DFT results

EuSi6 (space group Cmcm), (110) surface, ending in 2 Si over Eu by r2SCAN => work function 3.81 eV
Co (space group P63/mmc), diffusion of Co-site Ti via Co vacancies, hcp by r2SCAN (remark: In r2SCAN this host's supercell distorts by itself, as its close-packed layers shift by about 0.02 Å into pairs, which gains about 0.3 eV) => migration barrier in all three dimensions 0.92 eV, diffusional activation energy 2.57 eV [measured: Co (phase not stated): activation energy of diffusion = 280.5 kJ/mol (for Ti, 1173 to 1413 K, chemical diffusion, 4-8 at% Ti)]
CaF2 (space group Fm-3m), Cl(i) diffusion, fluorite-type, charge state -1 by r2SCAN (remark: In r2SCAN a form with the displaced host atom further from the guest, or the host further rearranged, lies up to 0.5 eV below the lowest compact form; The lowest form's or the saddle's largest moves, in the smaller cell and then in HSE06, add up to over 0.8 Å, so HSE06's value is less sure) => migration barrier in all three dimensions 0.47 eV
CdCl2-type NiI2, (10-11) surface, top layer I, then Ni, from the bulk band edges by r2SCAN+U+rVV10 => VBM depth below vacuum 6.47 eV